Calculated properties

TASK predicts that the C_Ga substitutional defect near the SiO₂/GaN interface, polar-face model (3.7 Å deep in GaN, interface 1, Ga-face (0001) GaN/SiO₂) (remark: one site in one model; the same calculation in HSE06 missed its lab check) has a Fermi level position above the GaN VBM where the stable charge state changes between +1 and 0 of 2.30 eV and a Fermi level position above the GaN VBM where the stable charge state changes between 0 and -1 of 2.87 eV.
TASK gives C on Ga's site with added H near the interface of Al2O3 on GaN(0001) (1.3 Å deep in GaN, interface 1, Ga-face (0001) GaN/Al₂O₃) (remark: one site in one model; a metastable level in HSE06; the passivant doesn't stay bonded at the defect; its depth differs with its charge; the same calculation in HSE06 missed its lab check) a Fermi level position above the GaN VBM where the stable charge state changes between +2 and +1 of 2.06 eV.
HSE06 predicts that an N vacancy with added 2 H near the interface of Si3N4 on the polar faces of GaN (1.5 Å into the amorphous Si3N4 from interface 1, the Ga face, (0001), of GaN against Si3N4) (remark: one site in one model; a metastable level; the passivant doesn't stay bonded at the defect; the defect moves or rebonds away from this site; this method missed its lab check) has a Fermi level position above the GaN VBM where the stable charge state changes between +3 and +2 of 1.86 eV.